Calculated properties

r2SCAN+rVV10 gives As2 La3 N3 O8 (space group #1) (remark: without LO-TO splitting) a highest optical phonon frequency at Γ of 2155 cm^-1.